DFT results

HgZn3S2Se2 (space group Amm2), +1% biaxial strain in the (010) plane
functional: DFT-PBEsol
longest distance from Se to its first shell of neighbours: 2.600 Å
strain normal to the (010) plane: -0.828 %

Nb2PdS3Se3 (space group Cm), uniaxial [010] strain of -1.6%
functional: PBE+D3(BJ)
longest distance from Se to its first shell of neighbours: 2.745 Å
mean transverse strain: 0.312 %

Sn2Ge2SSe3 (space group Pm), at 2 GPa
functional: rev-vdW-DF2
longest distance from Se to its first shell of neighbours: 2.808 Å
change in volume: -5.316 %

Pb3SnSe4 (space group Cmmm), +1.5% biaxial strain parallel to (001)
functional: DFT-PBE
longest distance from Se to its first shell of neighbours: 3.161 Å
strain normal to the (001) plane: -1.101 %

Ca2SeSO6 (space group Pmn21), +2.4% biaxial strain parallel to (001)
functional: DFT-PBE
longest distance from Se to its first shell of neighbours: 1.730 Å
strain normal to the (001) plane: -2.713 %

Sb4SSe2Te3 (space group Cm), -2% biaxial strain parallel to (001)
functional: PBE+D3(BJ)
longest distance from Se to its first shell of neighbours: 2.979 Å
strain normal to the (001) plane: 1.677 %

NbSe2F (space group Amm2), at 4 GPa
functional: DFT-PBEsol
longest distance from Se to its first shell of neighbours: 2.475 Å
change in volume: -8.088 %

ZnCd4SeS4 (space group Cm), uniaxial [010] strain of +1.2%
functional: DFT-PBEsol
longest distance from Se to its first shell of neighbours: 2.616 Å
mean transverse strain: -0.416 %

HfZrTi2Se8 (space group Pmm2)
functional: DFT-PBEsol
longest distance from Se to its first shell of neighbours: 2.695 Å

Cs2CuNbSe4 (space group Fddd), at 0.5 GPa
functional: DFT-PBEsol
longest distance from Se to its first shell of neighbours: 2.415 Å
change in volume: -2.898 %

Cd4PbSe5 (space group Imm2), +0.75% biaxial strain parallel to (010)
functional: DFT-PBE
longest distance from Se to its first shell of neighbours: 3.004 Å
strain normal to the (010) plane: -0.835 %

GeSbSe (space group Pnna), +1.5% biaxial strain parallel to (001)
functional: PBE+D3(BJ)
longest distance from Se to its first shell of neighbours: 2.414 Å
strain normal to the (001) plane: -1.901 %

Mo3WSeTe7 (space group Pm), uniaxial [100] strain of +1%
functional: PBE+D3(BJ)
longest distance from Se to its first shell of neighbours: 2.686 Å
mean transverse strain: -0.334 %

VOSe (space group Cmmm), uniaxial [100] strain of -3.6%
functional: DFT-PBEsol
longest distance from Se to its first shell of neighbours: 2.525 Å
mean transverse strain: 1.089 %

MnLiSeTe (space group Cm), uniaxial [100] strain of -1.5%
functional: DFT-PBEsol
longest distance from Se to its first shell of neighbours: 2.521 Å
mean transverse strain: 0.558 %

Pb5Se3Te2 (space group C2/m), +0.5% biaxial strain parallel to (001)
functional: DFT-PBEsol
longest distance from Se to its first shell of neighbours: 3.105 Å
strain normal to the (001) plane: -0.382 %

GeSb2Se2Te2 (space group Imm2), at 0.5 GPa
functional: DFT (r2SCAN)
longest distance from Se to its first shell of neighbours: 3.055 Å
change in volume: -1.438 %

In3Sb3SeTe8 (space group Cm), -1.6% biaxial strain parallel to (001)
functional: PBE+D3(BJ)
longest distance from Se to its first shell of neighbours: 2.736 Å
strain normal to the (001) plane: 1.999 %

SnGe4Se5 (space group Cm), -3% biaxial strain parallel to (001)
functional: DFT-PBEsol
longest distance from Se to its first shell of neighbours: 3.049 Å
strain normal to the (001) plane: 3.845 %

Cd5Se3Te2 (space group Imm2)
functional: DFT-PBE
longest distance from Se to its first shell of neighbours: 2.712 Å

Cu2SeBr2 (space group Pmmm)
functional: r2SCAN+D3(BJ)
longest distance from Se to its first shell of neighbours: 2.357 Å

SnZrS2Se2 (space group C2), uniaxial [010] strain of -1.5%
functional: DFT-PBE
longest distance from Se to its first shell of neighbours: 2.566 Å
mean transverse strain: 0.824 %

SnPb2SeTe2 (space group Cm), -1.5% biaxial strain parallel to (100)
functional: DFT (r2SCAN)
longest distance from Se to its first shell of neighbours: 3.301 Å
strain normal to the (100) plane: 1.550 %

Al6Se7 (space group P21/m), +1% biaxial strain parallel to (100)
functional: DFT-PBE
longest distance from Se to its first shell of neighbours: 2.755 Å
strain normal to the (100) plane: -0.579 %

MgNa2Se2 (space group Ibam), uniaxial [001] strain of +2.4%
functional: DFT-PBEsol
longest distance from Se to its first shell of neighbours: 3.391 Å
mean transverse strain: -0.459 %

monoclinic InSe (space group C2/m), +2.25% uniaxial strain along [010]
functional: PBE+D3(BJ)
longest distance from Se to its first shell of neighbours: 2.741 Å
mean transverse strain: -0.919 %

W3MoSe8 (space group Imm2), +0.5% biaxial strain in the (001) plane
functional: PBE+D3(BJ)
longest distance from Se to its first shell of neighbours: 2.539 Å
strain normal to the (001) plane: -0.127 %

Cu3PSe4 (space group Pmn21)
functional: DFT (r2SCAN)
longest distance from Se to its first shell of neighbours: 2.436 Å

Sb4SeTe5 (space group P1), +0.5% biaxial strain parallel to (010)
functional: r2SCAN+D3(BJ)
longest distance from Se to its first shell of neighbours: 2.861 Å
strain normal to the (010) plane: -0.361 %

PdPtSe4 (space group P21/c), uniaxial [010] strain of +1%
functional: rev-vdW-DF2
longest distance from Se to its first shell of neighbours: 2.477 Å

SnSe (space group Cmcm), -1% uniaxial strain along [100]
functional: rVV10
longest distance from Se to its first shell of neighbours: 3.064 Å
mean transverse strain: 0.312 %

Pb2SSe (space group P2/m), -1% biaxial strain parallel to (010)
functional: DFT-PBEsol
longest distance from Se to its first shell of neighbours: 3.048 Å
strain normal to the (010) plane: 0.778 %